Simulation summary

* anatase TiO₂ with 4 Ti replaced by P and 1 Ti vacancy per 16 f.u., most stable configuration found, fully relaxed cell, P1 symmetry, ideal anatase axes with a ≤ b: DFT-LDA (remark: the same calculation in r2SCAN+rVV10 missed its lab check) a-axis soft-mode frequency 441 cm^-1, polar soft-mode frequency ω_SM along b 97 cm^-1, frequency of the soft mode polarized along c 410 cm^-1, Δε_soft/ε_ion along a 0.13, ratio of the soft-mode dielectric strength to the ionic permittivity along b 0.17, fractional soft-mode contribution to ε_ion along c 0.07
* amorphous In-Ga-Zn oxide (In:Ga:Zn = 1:2:1), defect-free, quenched sample 8: LAK ΔSCF on r2SCAN geometries (remark: such values missed their lab check; a learned potential made the glass) shift in the average binding-energy separation (O 1s minus In 3d) with respect to crystalline In₂O₃ 0.24 eV, change in the site-averaged binding-energy spacing ΔE_B(O 1s − Ga 2p) on going from crystalline β-Ga₂O₃ to the sample -0.25 eV, shift in the average binding-energy separation (O 1s minus Zn 2p) with respect to crystalline ZnO -0.26 eV
* pristine Ir(111), O atom (in O3Ru; bonded to Ru, and to Ir of the surface; one of 2 alike) of the adsorbed product of the step RuO4 → RuO3* + O*, surface concentration Γ = 0.98 nm⁻²: PBEsol ΔSCF on r2SCAN+rVV10 geometries (remark: not checked against measurements; the product may have lower forms) O 1s BE shift (after adding the work function of the surface without adsorbates, reference: O attached to Ru in RuO₄ vapor) -3.77 eV
* Al substituting for Cu at the Σ5 (310)[001] symmetric tilt grain boundary in fcc Cu, one Al atom per 0.20 nm² of boundary, pulled along its normal at 0 K with the lateral lattice held, 40-site bicrystal 3.6 Å across at its narrowest with boundaries 12 Å apart, strain counted from the clean bicrystal's length, tension positive: RPBE normal traction at 0% strain -0.5 GPa, normal traction at 3% strain 3.5 GPa, normal traction at 6% strain 7.0 GPa, normal traction at 9% strain 9.9 GPa, normal traction at 12% strain 12.1 GPa, normal traction at 15% strain 12.8 GPa
* oxygen interstitial (O_i) in a-In-Ga-Zn-O with In:Ga:Zn = 4:1:1: HSE06 (relaxed in HSE06) (remark: a learned potential made the glass; not checked against measurements, and a related check on crystals missed) σ of ε(0/-2) over sites 0.20 eV, σ of ε(0/-1) over sites 0.30 eV, σ of ε(-1/-2) over sites 0.20 eV, standard deviation across defect sites of the 0/-2 thermodynamic transition level measured from the valence band edge 0.19 eV, standard deviation across defect sites of the 0/-1 thermodynamic transition level measured from the valence band edge 0.30 eV, standard deviation across defect sites of the -1/-2 thermodynamic transition level measured from the valence band edge 0.20 eV
* indium gallium oxide (amorphous, 1 In per 1 Ga), Ga atom (bonded to 4 O; 2.35 Å from the defect) at an O vacancy (charge +2; the missing O was bonded to 1 In and 2 Ga; nearest metals Ga at 2.1 Å, In at 2.3 Å, Ga at 2.4 Å, Ga at 3.0 Å and In at 3.5 Å): r²SCAN (remark: such values missed their lab check; a learned potential made the glass) ⁷¹Ga quadrupole coupling constant (C_Q) 12.6 MHz, quadrupole asymmetry parameter η 0.80
* thermal ALD of Ni on an Ni(111) substrate with sequential Ni(EtCp)2 and H₂O exposures, Ni(EtCp)2 first, doses: 10 Pa for 2 s then 100 Pa for 10 s, with 5 s purges: a mean-field microkinetic model on rev-vdW-DF2 (worse than guessing on published processes) (remark: this model missed its lab check; may miss an oxide, with no Hubbard U; the model has no sink for the precursor's carbon, so any that stays limits growth; no sign that the precursor is stable; rests on which adsorbates are assumed to crowd each other; the precursor may go on decomposing, so the real window may end far lower; the film may be impure) top of the ALD temperature window over a 50 to 400 °C sweep 400 °C
* H_i near the a-SiO₂/1L-MoS₂ interface, ML MoS₂, d = 0.4 Å from interface 2, coordinated by 1 O for q = +1 and by 1 S for q = -1: HISS (remark: one site in one model; includes a wider rearrangement of the stack; the same calculation in HSE06 missed its lab check) effective U for charge state 0 0.03 eV
* rutile stannic oxide, tin-site iridium (Ir_Sn), charge +2, spin 1/2, about D2h symmetry, nucleus: Sn with 6 O at 2.05 to 2.12 Å, 3.22 Å from the atom with the most spin, mean of 2 alike: HSE net spin within the atom's Voronoi cell -0.002 electrons, l = 0 projected spin population in the atom's PAW sphere -0.002 electrons, spin-up minus spin-down p occupation in the atom's PAW sphere -0.002 electrons, d contribution to the site's PAW-sphere spin magnetisation -0.001 electrons
* the L10 TiAl(101) / 7.2 Cl atoms per nm² / L10 TiAl(101) junction, listed from the bottom up, close-packed rows parallel, the two leads aligned: GGA-PBEsol (remark: the same calculation in r2SCAN missed its lab check; an idealized interface; the parted faces rebuild; a lower structure may exist) W_sep at the weakest cut 1.11 J m⁻²
* clean Si-Co-Si trilayer-terminated CoSi₂(111), Cl atom (bonded to W, and to Si of the surface; one of 3 alike) of intact adsorbed WCl5, surface concentration Γ = 0.91 nm⁻²: r2SCAN ΔSCF on r2SCAN+rVV10 geometries (remark: its lab check passed, but had no case like this; may be in another magnetic state; at best metastable, as a reacted form is lower) Cl 2p3/2 core-level binding energy relative to E_F (calibrated against one experimental peak) 198.60 eV
* Cl/Si₀.₅Ge₀.₅(100)-(2×1) with two Cl per dimer, one on each atom, O atom (in OH; bonded to H, and to 2 Si of the surface) of reacted H2O2 (split into 2 × OH (on Si)), surface concentration Γ = 0.82 nm⁻²: HSE06 ΔSCF on r2SCAN+rVV10 geometries (remark: not checked against measurements; one random arrangement of the alloy; other products may be lower) O 1s binding energy shift relative to the O atom bonded to H and O in gas-phase H₂O₂ -2.43 eV
* diamond cubic silicon, gold-tellurium pair (Au_Si–Te_Si), charge +1, spin 1, about C3v symmetry, nucleus: Si with 3 Si at 2.32 to 2.34 Å and 1 Au at 2.40 Å, 2.4 Å from the atom with the most spin, mean of 3 alike: r2SCAN on HSE06 geometries (remark: the ground state is unsure) net spin within the atom's Voronoi cell 0.243 electrons
* the aqueous cleavage of the Si-O bond of Si(CH2NH2)(OH)2-OSiH3 (a cluster model of a low-k film or a silane's monolayer) by H3PO4, 3 further explicit waters, etchant at 1 mol/L, associative path: ωB97M-V/SMD//B3LYP-D4 (remark: this method missed its lab check) G(reactant complex) − G(separated reactants) at 25 °C -37.9 kJ/mol, first transition-state free energy referenced to the reactants at infinite separation (silicon–oxygen bond formation, 25 °C) -11.7 kJ/mol, ΔG(INT) vs. separated reactants (adduct, 25 °C) -20.2 kJ/mol, G_rel of transition state 2 (H transfer and Si–O bond rupture, 25 °C, zero at the isolated reactants) 11.9 kJ/mol, ΔG(separated reactants → product complex) at 25 °C -28.7 kJ/mol
* bare Ag(111), ordered monolayer of the phosphonic acid C6H7O3P (R-PO(OH)2 → RPO3* + H2, R = phenyl): optB88-vdW on rev-vdW-DF2 geometries (remark: this kind of calculation missed its lab check) surface density that minimises the energy per adsorbed molecule (3.47, 3.97 and 4.63 compared) 3.47 molecules/nm²
* gaseous HfCl4(NMe3), name: tetrachloro(trimethylamine)hafnium: G0W0@ωB97X-D3(BJ)//ωB97X-D3(BJ) (remark: not checked against measurements) ionisation energy of occupied level 7, counted from the highest, degenerate levels grouped 12.8 eV, ionisation energy of occupied level 8, counted from the highest, degenerate levels grouped 13.7 eV, ionisation energy of occupied level 9, counted from the highest, degenerate levels grouped 14.0 eV, ionisation energy of occupied level 10, counted from the highest, degenerate levels grouped 14.4 eV, ionisation energy of occupied level 11, counted from the highest, degenerate levels grouped 15.2 eV, ionisation energy of occupied level 12, counted from the highest, degenerate levels grouped 17.1 eV